DFT results

[r2SCAN+rVV10//rev-vdW-DF2] the reaction Co(CH2CHCH2)* + H* → Co* + CH3CHCH2* on Co/Si-terminated CoSi2(110) (remark: the same calculation in rev-vdW-DF2 missed its lab check; the saddle is only one stage's, and another may be higher; DFT didn't follow the whole path): Ea relative to separately adsorbed reactants = 0.58 eV
[r2SCAN+rVV10//rev-vdW-DF2] reaction Ir(CH2CHCH2)(CO)3* + O* → Ir(CH2CHCH2)(CO)2* + CO2* on the Ir(100) surface (remark: the same calculation in rev-vdW-DF2 missed its lab check; only an estimate, as no saddle converged): Ea relative to separately adsorbed reactants = 1.29 eV
[rev-vdW-DF2] the reaction Ru(cymene)(chd)* + O* → Ru(cymene)* + cyclo[CH(O)CH2CH2CHCHCH]* on Ru(0001) precovered with 7.5 O per nm², 1.59 nm² cell, chd: 1,3-cyclohexadiene, cymene: p-cymene (remark: this method missed its lab check on clean surfaces' barriers; includes a transfer of charge that depends on the cell, and is probably overstated; the path may rise further; only an estimate, as no saddle converged): Ea relative to separately adsorbed reactants = 1.47 eV
[RPBE//rev-vdW-DF2] MoI4* + H* ⟶ MoI3* + HI* over the Si-terminated tetragonal-phase MoSi2(112) slab precovered with 7.3 H atoms per nm², 1.24 nm² cell (remark: the surface itself rearranges; the layer rearranges into a higher form than its reference, and a lower one may exist; it may split as it lands; only an estimate, as no saddle converged): Ea relative to separately adsorbed reactants = 1.92 eV
[optB88-vdW//rev-vdW-DF2] reaction NiCl2* + Si* → NiCl* + SiCl* on Ni/Si-terminated NiSi(010) (axes b < a < c) (remark: the same calculation in rev-vdW-DF2 missed its lab check; the barrier may be too low, as DFT didn't follow the whole path): Ea relative to separately adsorbed reactants = 0.25 eV
[optB88-vdW//rev-vdW-DF2] reaction Mo(CH2CHCH2)Cp(CO)2* + O* → Mo(CH2CHCH2)(CO)2* + cyclo[CH(O)CHCHCHCH]* on Mo(321) (remark: the same calculation in rev-vdW-DF2 missed its lab check; an adsorbate's ring lies on the surface, and has nearly left its metal; the barrier may be far too high, as the path may not begin at the reactant's lowest pose; only an estimate, as no saddle converged): Ea relative to separately adsorbed reactants = 2.43 eV
[rev-vdW-DF2] bimolecular surface reaction of Zn(C2H5) and WOF4 adsorbates to Zn(C2H5)F and WOF3 adsorbates on the (110) face of tungsten (remark: this method missed its lab check; a lower path, on which other bonds change too, may exist; only an estimate, as no saddle converged): Ea relative to separately adsorbed reactants = 1.16 eV
[rev-vdW-DF2] reaction Ni(iPr-amd)2* + H* → Ni(iPr-amd)* + HiPr-amd* on Al-terminated Ni2Al3(10-11), HiPr-amd: N,N'-diisopropylacetamidine, iPr-amd: N,N'-diisopropylacetamidinate (remark: this method missed its lab check; the barrier may be far too high, as the path may not begin at the reactant's lowest pose): Ea relative to separately adsorbed reactants = 1.76 eV
[r2SCAN+rVV10//rev-vdW-DF2] elementary reaction Al(CH3)2BrCl(ads) + ZrBr3(ads) → Zr(CH3)Br3(ads) + Al(CH3)BrCl(ads) on the Al-terminated (110) surface of ZrAl3 (D0_23) (remark: the same calculation in rev-vdW-DF2 missed its lab check; further bonds break past the saddle): Ea relative to separately adsorbed reactants = 1.33 eV
[rev-vdW-DF2] TiBr4* + Al* → TiBr3* + AlBr* at the Al-terminated (110) facet of Al3Ti with 17.1 Al per nm² already preadsorbed, 1.4 nm² cell (remark: this method missed its lab check on clean surfaces' barriers; the surface itself rearranges; the layer rearranges into a higher form than its reference, and a lower one may exist; the path may rise further; only an estimate, as no saddle converged): Ea relative to separately adsorbed reactants = 0.21 eV
[RPBE//rev-vdW-DF2] reaction CH2CH(CH2)O* + O* → CH2CH(CH)O* + OH* on the Pt(111) surface: Ea relative to separately adsorbed reactants = 1.39 eV
[RPBE//rev-vdW-DF2] Langmuir–Hinshelwood reaction of N2H4* with I* yielding NH2NH* and HI* on N-terminated epsilon-TaN(10-11): Ea relative to separately adsorbed reactants = 1.68 eV
[RPBE//rev-vdW-DF2] the reaction cyclo[CCCH2CHCCHCHCH]* + O* → cyclo[CCCHCHCCHCHCH]* + OH* on Rh(100): Ea relative to separately adsorbed reactants = 1.19 eV
[rev-vdW-DF2] the reaction Ti(CH3)2Cp2* + H* → Ti(CH3)2(Cp)* + CpH* on Si/Ti-terminated Ti5Si3(0001) (remark: this method missed its lab check; the program warned about an electronic state; a much lower path may exist; only an estimate, as no saddle converged): Ea relative to separately adsorbed reactants = 1.94 eV
[rev-vdW-DF2] reaction of adsorbed NH3 with adsorbed F to form adsorbed NH2 and adsorbed HF on the Si-terminated (110) facet of Mo5Si3 (remark: this method missed its lab check; a lower minimum lies just before the saddle): Ea relative to separately adsorbed reactants = 1.15 eV
[rev-vdW-DF2] reaction Al(CH3)3* + CuI* → Al(CH3)3I* + Cu* on Al/Cu-terminated η2-CuAl(001) (axes b < c < a) (remark: this method missed its lab check; further bonds break past the saddle): Ea relative to separately adsorbed reactants = 1.11 eV